{"formula": "amorphous InGaZnO4 of low density (5.24 g/cm³)", "case": "Zn atom (bonded to 4 O at 1.92 to 2.09 Å), defect-free, quenched sample 1", "xc": "r²SCAN with semicore states", "remark": "such values missed their lab check; a learned potential made the glass", "⁶⁷Zn quadrupole coupling constant (C_Q) [MHz]": 31.2}
{"formula": "amorphous indium-zinc oxide (1:3 In:Zn)", "case": "Zn atom (bonded to 4 O at 1.92 to 2.18 Å), sample 3, generated by quenching, no defect introduced", "xc": "HSE06 on r²SCAN geometries", "remark": "such values missed their lab check; a learned potential made the glass", "⁶⁷Zn quadrupole coupling constant (C_Q) [MHz]": 29.8}
{"formula": "non-crystalline In–Ga–Zn oxide with [In]:[Ga]:[Zn] = 4:2:3", "case": "Zn atom (bonded to 4 O; 3.24 Å from the defect) at interstitial H (charge -1; as a hydroxyl; nearest metals Zn at 2.5 Å, Zn at 2.5 Å, In at 2.6 Å, In at 2.9 Å and In at 3.0 Å)", "xc": "r²SCAN", "remark": "such values missed their lab check; a learned potential made the glass; it may ionize in a larger cell; metals trap two of the electrons, and in HSE06 such forms are almost never as stable as charge +1", "⁶⁷Zn quadrupole coupling constant (C_Q) [MHz]": -11.0, "asymmetry parameter of the nuclear quadrupole interaction": 0.60}
{"formula": "amorphous indium-zinc oxide (1:5 In:Zn)", "case": "Zn atom (bonded to 4 O at 1.93 to 2.10 Å), sample 1, generated by quenching, no defect introduced", "xc": "LAK on r²SCAN geometries", "remark": "such values missed their lab check; a learned potential made the glass; the sign means little, as η is near 1", "⁶⁷Zn quadrupole coupling constant (C_Q) [MHz]": 20.7}
{"formula": "non-crystalline In–Ga–Zn oxide with [In]:[Ga]:[Zn] = 5:1:3", "case": "Zn atom (bonded to 3 O; to 4 O without the defect; 2.26 Å from the defect) at an O vacancy holding one H (charge +1; as H on metal; the missing O was bonded to 1 Ga and 2 Zn; nearest metals Ga at 1.9 Å, Zn at 2.0 Å, Zn at 2.3 Å, In at 3.0 Å and Ga at 3.4 Å)", "xc": "r²SCAN", "remark": "such values missed their lab check; a learned potential made the glass; the sign means little, as η is near 1", "⁶⁷Zn quadrupole coupling constant (C_Q) [MHz]": -43.4, "asymmetry parameter of the nuclear quadrupole interaction": 0.92}
{"formula": "non-crystalline In–Ga–Zn oxide with [In]:[Ga]:[Zn] = 1:1:4", "case": "Zn atom (bonded to 4 O; 2.51 Å from the defect) at interstitial H (charge +1; as a hydroxyl; nearest metals Zn at 2.5 Å, In at 2.6 Å, Ga at 2.7 Å, In at 2.8 Å and Zn at 2.9 Å)", "xc": "LAK on r²SCAN geometries", "remark": "such values missed their lab check; a learned potential made the glass", "⁶⁷Zn quadrupole coupling constant (C_Q) [MHz]": -16.0}
{"formula": "amorphous In-Ga-Zn oxide (In:Ga:Zn = 1:3:2)", "case": "Zn atom (bonded to 4 O; 3.52 Å from the defect) at an O vacancy holding one H (charge +1; as H on metal; the missing O was bonded to 3 Ga; nearest metals Ga at 1.7 Å, Ga at 1.9 Å, Ga at 2.0 Å, Zn at 3.5 Å and Zn at 3.5 Å)", "xc": "HSE06 on r²SCAN geometries", "remark": "such values missed their lab check; a learned potential made the glass; the sign means little, as η is near 1", "⁶⁷Zn quadrupole coupling constant (C_Q) [MHz]": -6.7}
{"formula": "non-crystalline In–Ga–Zn oxide with [In]:[Ga]:[Zn] = 2:1:1", "case": "Zn atom (bonded to 5 O at 2.01 to 2.13 Å), sample 1, generated by quenching, no defect introduced", "xc": "r²SCAN with semicore states", "remark": "such values missed their lab check; a learned potential made the glass", "⁶⁷Zn quadrupole coupling constant (C_Q) [MHz]": -12.9}
{"formula": "non-crystalline In–Ga–Zn oxide with [In]:[Ga]:[Zn] = 1:2:1", "case": "Zn atom (bonded to 4 O; 3.86 Å from the defect) at an O vacancy holding one H (charge +1; as H on metal; the missing O was bonded to 1 In and 2 Ga; nearest metals Ga at 1.8 Å, In at 1.9 Å, Ga at 2.2 Å, Ga at 3.6 Å and Ga at 3.7 Å)", "xc": "r²SCAN", "remark": "such values missed their lab check; a learned potential made the glass; includes a lasting rearrangement of the glass", "⁶⁷Zn quadrupole coupling constant (C_Q) [MHz]": 36.9, "asymmetry parameter of the nuclear quadrupole interaction": 0.29}
{"formula": "amorphous gallium-zinc oxide (1:2 Ga:Zn)", "case": "Zn atom (bonded to 4 O; 3.85 Å from the defect) at an O vacancy holding one H (charge +1; as H on metal; the missing O was bonded to 2 Ga and 1 Zn; nearest metals Ga at 1.7 Å, Zn at 2.9 Å, Ga at 3.0 Å, Zn at 3.4 Å and Zn at 3.4 Å)", "xc": "HSE06 on r²SCAN geometries", "remark": "such values missed their lab check; a learned potential made the glass; the sign means little, as η is near 1", "⁶⁷Zn quadrupole coupling constant (C_Q) [MHz]": -21.0}
{"formula": "non-crystalline In–Ga–Zn oxide with [In]:[Ga]:[Zn] = 5:1:6", "case": "Zn atom (bonded to 5 O at 1.95 to 2.34 Å), sample 1, generated by quenching, no defect introduced", "xc": "LAK on r²SCAN geometries", "remark": "such values missed their lab check; a learned potential made the glass", "⁶⁷Zn quadrupole coupling constant (C_Q) [MHz]": -20.7}
{"formula": "non-crystalline In–Ga–Zn oxide with [In]:[Ga]:[Zn] = 2:2:1", "case": "Zn atom (bonded to 4 O at 1.92 to 2.05 Å), sample 7, generated by quenching, no defect introduced", "xc": "r²SCAN with semicore states", "remark": "such values missed their lab check; a learned potential made the glass; the sign means little, as η is near 1", "⁶⁷Zn quadrupole coupling constant (C_Q) [MHz]": -22.4}
{"formula": "non-crystalline In–Ga–Zn oxide with [In]:[Ga]:[Zn] = 1:1:2", "case": "Zn atom (bonded to 3 O and 1 H; to 4 O without the defect; 1.77 Å from the defect) at an O vacancy holding one H (charge +1; as H on metal; the missing O was bonded to 1 In, 1 Ga and 2 Zn; nearest metals Zn at 2.0 Å, Zn at 2.0 Å, In at 2.2 Å, Ga at 2.5 Å and Zn at 3.4 Å)", "xc": "LAK on r²SCAN geometries", "remark": "such values missed their lab check; a learned potential made the glass", "⁶⁷Zn quadrupole coupling constant (C_Q) [MHz]": -23.6}
{"formula": "amorphous In-Zn oxide (In:Zn = 2:1)", "case": "Zn atom (bonded to 4 O; 2.59 Å from the defect) at interstitial H (charge +1; as a hydroxyl; nearest metals In at 2.6 Å, Zn at 2.6 Å, In at 2.7 Å, In at 3.1 Å and In at 3.2 Å)", "xc": "LAK on r²SCAN geometries", "remark": "such values missed their lab check; a learned potential made the glass; includes a lasting rearrangement of the glass", "⁶⁷Zn quadrupole coupling constant (C_Q) [MHz]": -20.7}
{"formula": "non-crystalline In–Ga–Zn oxide with [In]:[Ga]:[Zn] = 3:1:2", "case": "Zn atom (bonded to 4 O at 1.86 to 2.05 Å), sample 5, generated by quenching, no defect introduced", "xc": "HSE06 on r²SCAN geometries", "remark": "such values missed their lab check; a learned potential made the glass", "⁶⁷Zn quadrupole coupling constant (C_Q) [MHz]": -27.5}